Crystal	Case	Theory	Remark	Residual S vacancy count	Residual W vacancy count
WS2	recoiling W atom, 2H polytype, bonded to 6 S, 150-atom cell at 0 K, at r2SCAN+rVV10's lattice, kicked about 3° off [10-10], 65° from pointing at a bonded neighbour, on a line that passes 1.4 Å from the W atom 2.8 Å ahead, one trajectory after a recoil of 35.7 eV	r2SCAN molecular dynamics	may depend on what counts as a vacant site	0.00	0.00